Calculations on trigonal AuLu$_{2}$NaO$_{4}$ (space group No. 164) with r2SCAN meta-GGA yield a cell volume per atom of 14.3 A^3/atom.
With r2SCAN meta-GGA, we obtain for tetragonal MgAs$_{2}$O$_{4}$ (space group No. 135) a heat of formation of -1.82 eV/atom.
With r2SCAN meta-GGA, we obtain for ZnBe4S5 (space group Cm) a cell volume per atom of 15.4 A^3/atom.
Calculations on triclinic NbNaI$_{2}$Cl$_{6}$ (space group No. 2) (gap: HSE06, wavelength: 620, thickness: 500) with r2SCAN meta-GGA yield a computed Kane energy at the minimum direct band gap of 0.09 eV.
Calculations on orthorhombic CuBSeS (space group No. 24) (temperature: 300, bands: hse06, carriers: holes, doping: 19) with AMSET (r²SCAN's bands fitted to HSE06's, with spin-orbit coupling) yield a hole mobility μ$_{h}$ at 300 K along the second-highest-mobility axis (AMSET) of 290 cm2/V·s, a POP share of the total hole scattering rate at 300 K (pure crystal) of 92 %, a Fröhlich scattering rate for holes in the pristine material at 300 K of 8.5 per ps and a p-type Seebeck coefficient S (10¹⁹ cm⁻³, 300 K, AMSET) of 266 μV/K.
Calculations on trigonal HfIn$_{2}$Br$_{6}$ (space group No. 147) with an independent-particle absorption spectrum (r²SCAN+rVV10, shifted to HSE06's gap) yield a birefringence at 589 nm of 0.109, an index of refraction n for 589 nm light of 2.31 and a computed energy of the absorption threshold above the fundamental gap of 0.39 eV.
Calculations on Sr7Mg (space group P4/mmm) with anisotropic Eliashberg theory in PBEsol yield an anisotropic Eliashberg T$_{c}$ of 0.5 K.
With HSE06 hybrid DFT, we obtain for tetragonal LaCs$_{5}$Te$_{8}$ (space group No. 82) a computed min. direct gap of 1.60 eV.
Calculations on monoclinic BiSbS$_{3}$ (space group No. 11) with r²SCAN, of the electrons alone, at long wavelengths yield a refractive index (RI) of 3.175 and a n$_{max}$ − n$_{min}$ of 0.717.
With r2SCAN meta-GGA, we obtain for orthorhombic Lu$_{2}$O$_{5}$C (space group No. 63) (remark: without LO-TO splitting) an ω$_{max}$(Γ) of 1583 cm-1.
Calculations on PbIBr (space group Pnma) with r²SCAN+rVV10 yield a magnetic moment of 0.00 μB per atom.
Calculations on tetragonal SnF$_{2}$ (space group No. 129) with r²SCAN with independent particles and HSE06's gap, where absorption reaches 1 per μm (remark: by direct transitions alone, 0.85 eV above the indirect gap) yield an absorption onset (α = 1 μm⁻¹) of 4.46 eV.
With G0W0 from r²SCAN (without spin-orbit coupling, for such light atoms), we obtain for orthorhombic Li$_{2}$NaPH$_{2}$ (space group No. 26) a computed lowest direct G₀W₀ quasiparticle gap including SOC of 4.27 eV and a computed difference between the direct and fundamental band gaps (G0W0+SOC) of 0.21 eV.
Calculations on cubic Fe$_{3}$V$_{3}$C (space group No. 227) with r²SCAN, from the Fermi surface yield an average unscreened plasma frequency of 2.19 eV.
With r2SCAN meta-GGA, we obtain for Ca3Sn12(BO3)10 (space group P-1) a cell volume per atom of 16.1 A^3/atom.
Calculations on monoclinic ordered Hf$_{0.5}$Ti$_{0.5}$SeS$_{2}$ (space group No. 6) with r²SCAN+D4 yield a heat of formation of -1.19 eV/atom.